[DD-PBE0 + transition-state theory with r2SCAN prefactors] an O vacancy holding one H in amorphous In-Ga-Zn oxide (In:Ga:Zn = 3:2:1), mean over sites (remark: a learned potential made the glass; not checked against measurements; in r2SCAN it would probably ionise first at some sites): log10 of the lowest-barrier hop's rate per second (charge +1, H moves among the metals, at 100 °C) = -7.6, log10 of the lowest-barrier hop's rate per second (charge +1, H moves among the metals, at 250 °C) = -1.6